Simulation summary

Crystal & System & Theory & Remark & Result \\
\hline
cyclo[CH(O)CHCHCHCH]* + O* → cyclo[CCHCH(O)CHCH]* + OH* on Ru(10$\bar{1}$1) & - & r2SCAN+rVV10//rev-vdW-DF2 & not checked against measurements & reaction energy (each species adsorbed separately) 0.47 eV \\
the reaction Mo(CH2CHCH2)(Cp)* → Mo(Cp)* + CH2CHCH2* on Mo(110) & - & optB88-vdW//rev-vdW-DF2 & this method puts whole depositions too far uphill & reaction energy (each species adsorbed separately) -0.18 eV \\
amorphous-phase SiO$_2$ & reaction Si-O + H2O → Si-OH + H-O of one molecule with one Si-O bond, for one representative 1.63 Å Si–O bond, attacked Si coordinated by 4 O, leaving O by 2 Si, Si–O–Si angle 142° & r2SCAN on r2SCAN+rVV10 geometries & the same calculation in r2SCAN+rVV10 missed its lab check on reaction energies; a learned potential made the glass & reaction energy (from the free gas and the empty glass, negative if favourable) 0.52 eV \\